Simulation summary

We ran r²SCAN+rVV10 on Sn2P2S6 (R-3) and found that its DOS effective mass md* of the conduction band is 4.2 m_0, its effective density of states for electrons at T = 300 K is 2.2e+20 cm⁻³, its energy offset of the second conduction band from the first is 0.67 eV, its effective hole mass is 0.81 m_0, its hole density-of-states effective mass is 2.9 m_0 and its effective DOS Nv (T = 300 K) is 1.3e+20 cm⁻³. When triclinic In3TaO7 (No. 2) is calculated with r²SCAN, the DOS effective mass md* of the conduction band is 0.30 m_0, the effective density of states for electrons at T = 300 K is 4.1e+18 cm⁻³, the energy offset of the second conduction band from the first is 1.91 eV, the effective hole mass is 2.6 m_0, the hole density-of-states effective mass is 5.9 m_0 and the effective DOS Nv (T = 300 K) is 3.6e+20 cm⁻³. We ran r²SCAN on tetragonal InAlN2 (No. 122) and found that its DOS effective mass md* of the conduction band is 0.21 m_0, its effective density of states for electrons at T = 300 K is 2.3e+18 cm⁻³, its energy offset of the second conduction band from the first is 1.67 eV, its effective hole mass is 1.2 m_0, its hole density-of-states effective mass is 1.4 m_0 and its effective DOS Nv (T = 300 K) is 4.1e+19 cm⁻³. When orthorhombic Ce4AuN4Br3 (No. 38) is calculated with r²SCAN, the DOS effective mass md* of the conduction band is 34 m_0, the effective density of states for electrons at T = 300 K is 5.1e+21 cm⁻³, the energy offset of the second conduction band from the first is 0.00 eV, the effective hole mass is 1.7 m_0, the hole density-of-states effective mass is 3.1 m_0 and the effective DOS Nv (T = 300 K) is 1.3e+20 cm⁻³. We ran r²SCAN+U on FeSb4O12 (P1) and found that its DOS effective mass md* of the conduction band is 15 m_0, its effective density of states for electrons at T = 300 K is 1.4e+21 cm⁻³, its energy of the next same-spin conduction band above the lowest conduction band is 1.41 eV, its effective hole mass is 11 m_0, its hole density-of-states effective mass is 8.8 m_0 and its effective DOS Nv (T = 300 K) is 6.5e+20 cm⁻³. When tetragonal Ba2CeMoO6 (No. 87) is calculated with r²SCAN+U, the DOS effective mass md* of the conduction band is 14 m_0, the effective density of states for electrons at T = 300 K is 1.3e+21 cm⁻³, the energy of the next same-spin conduction band above the lowest conduction band is 0.00 eV, the effective hole mass is 10 m_0, the hole density-of-states effective mass is 13 m_0 and the effective DOS Nv (T = 300 K) is 1.2e+21 cm⁻³. When trigonal NaSnSbTe3 (No. 156) is calculated with r²SCAN+rVV10, the DOS effective mass md* of the conduction band is 0.22 m_0, the effective density of states for electrons at T = 300 K is 2.5e+18 cm⁻³, the energy offset of the second conduction band from the first is 0.34 eV, the effective hole mass is 0.56 m_0, the hole density-of-states effective mass is 1.4 m_0 and the effective DOS Nv (T = 300 K) is 4e+19 cm⁻³. We ran r²SCAN+rVV10 on C10H10N2O3 (P21) and found that its DOS effective mass md* of the conduction band is 7.7 m_0, its effective density of states for electrons at T = 300 K is 5.3e+20 cm⁻³, its energy offset of the second conduction band from the first is 0.00 eV, its effective hole mass is 3.2 m_0, its hole density-of-states effective mass is 6.9 m_0 and its effective DOS Nv (T = 300 K) is 4.6e+20 cm⁻³. When rhombohedral NaTlIBr (No. 160) is calculated with r²SCAN+rVV10, the DOS effective mass md* of the conduction band is 1.5 m_0, the effective density of states for electrons at T = 300 K is 4.7e+19 cm⁻³, the energy offset of the second conduction band from the first is 1.62 eV, the effective hole mass is 0.98 m_0, the hole density-of-states effective mass is 1.6 m_0 and the effective DOS Nv (T = 300 K) is 4.9e+19 cm⁻³. We ran r²SCAN+rVV10 on orthorhombic Sr4SbS2 (No. 63) and found that its DOS effective mass md* of the conduction band is 0.42 m_0, its effective density of states for electrons at T = 300 K is 6.7e+18 cm⁻³, its energy of the next same-spin conduction band above the lowest conduction band is 0.18 eV, its effective hole mass is 6.9 m_0, its hole density-of-states effective mass is 7.7 m_0 and its effective DOS Nv (T = 300 K) is 5.3e+20 cm⁻³. We ran r²SCAN+U on CaMnFeF6 (P42nm) and found that its DOS effective mass md* of the conduction band is 0.35 m_0, its effective density of states for electrons at T = 300 K is 5.3e+18 cm⁻³, its energy of the next same-spin conduction band above the lowest conduction band is 0.35 eV, its separation between the spin-up and spin-down conduction band minima is 0.15 eV, its effective hole mass is 20 m_0 and its hole density-of-states effective mass is 9.4 m_0. We ran r²SCAN on ScMoO4Cl (C2/m) and found that its DOS effective mass md* of the conduction band is 2.3 m_0, its effective density of states for electrons at T = 300 K is 8.9e+19 cm⁻³, its energy offset of the second conduction band from the first is 0.16 eV, its effective hole mass is 8.6 m_0, its hole density-of-states effective mass is 11 m_0 and its effective DOS Nv (T = 300 K) is 9.3e+20 cm⁻³. We ran r²SCAN on monoclinic NbSbO5 (No. 15) and found that its DOS effective mass md* of the conduction band is 1.2 m_0, its effective density of states for electrons at T = 300 K is 3.2e+19 cm⁻³, its energy offset of the second conduction band from the first is 0.86 eV, its effective hole mass is 1.9 m_0, its hole density-of-states effective mass is 2.0 m_0 and its effective DOS Nv (T = 300 K) is 7.3e+19 cm⁻³. We ran r²SCAN+rVV10 on trigonal CsLiNbCl6 (No. 163) and found that its DOS effective mass md* of the conduction band is 7.7 m_0, its effective density of states for electrons at T = 300 K is 5.4e+20 cm⁻³, its energy of the next same-spin conduction band above the lowest conduction band is 0.00 eV, its separation between the spin-up and spin-down conduction band minima is 0.44 eV, its effective hole mass is 22 m_0 and its hole density-of-states effective mass is 14 m_0. We ran r²SCAN+rVV10 on Rb3Pr3P4S16 (P-1) and found that its DOS effective mass md* of the conduction band is 8.5 m_0, its effective density of states for electrons at T = 300 K is 6.2e+20 cm⁻³, its energy offset of the second conduction band from the first is 0.07 eV, its effective hole mass is 3.3 m_0, its hole density-of-states effective mass is 3.9 m_0 and its effective DOS Nv (T = 300 K) is 2e+20 cm⁻³. We ran r²SCAN on K3PH6 (Cmc21) and found that its DOS effective mass md* of the conduction band is 1.8 m_0, its effective density of states for electrons at T = 300 K is 5.9e+19 cm⁻³, its energy offset of the second conduction band from the first is 0.00 eV, its effective hole mass is 2.7 m_0, its hole density-of-states effective mass is 4.4 m_0 and its effective DOS Nv (T = 300 K) is 2.3e+20 cm⁻³.